First-principles data

## Co2 Pa1 U1 (space group C2)
DFT-r2SCAN results
volume: 16.0 Å³ per atom

## Hg1 O6 Sr1 Ti2 (space group R3)
DFT-r2SCAN results
theoretical Kane energy of the transition across the least direct gap: 0.22 eV

## O3 Pt1 Se1 (space group C2/m)
r2SCAN+rVV10 results
static dielectric constant: 6.7

## Cu2 Li2 Na2 Se3 (space group I4mm)
DD-r2SCANH with spin-orbit coupling results
theoretical band gap: 2.34 eV